First-principles data

Task: estimate the DFT (r2SCAN) result for SnGe (space group F-43m) (+0.8% biaxial strain in the (001) plane).
Answer: density of states within about 0.2 eV of the Fermi energy 0.016 states/eV per atom, strain energy 0.903 meV atom⁻¹ and average in-plane stress (σ_xx + σ_yy)/2 (tensile > 0) 0.716 GPa

Task: estimate the PBE+D3 result for AlAs (aluminium arsenide) (-0.5% uniaxial strain along [001]) (remark: doubtful).
Answer: theoretical bandgap 1.42 eV
Experiment gives unstrained AlAs (F-43m) a band gap of 2.16 eV (298 K).